lanthanum rhodium nickel phosphide LaRhNiP2 (space group P4/nmm, #129) / TM / computed band gap: 0.0 eV
cesium thallium iodide CsTl4I5 (space group Immm, #71) / GAM / computed band gap: 2.5 eV
C1 Ge4 Sn3 (space group P3m1, #156), (11-20) facet, thickness t = 4.0 Å / r²SCAN / computed band gap: 0.0 eV
strontium aluminum oxide Sr3AlO (space group Pm-3m, #221) / PBEsol+D3 / computed band gap: 0.0 eV
yttrium platinum selenide Y7Pt2Se2 (space group Imm2, #44), (010) facet, thickness t = 7.5 Å / HSE / computed band gap: 0.0 eV
Sr2LaF8 (space group Immm) / HSE / computed band gap: 0.0 eV
intermetallic Ti5TaIn4 (space group P4/mmm, #123), (101) facet, thickness t = 11.7 Å / GGA-PBEsol / computed band gap: 0.0 eV
beryllium zinc sulfide BeZnS2, (010) thin film, approximately 12 Å in thickness, {10-10}-oriented with respect to the parent hexagonal axes / HSE / computed band gap: 4.3 eV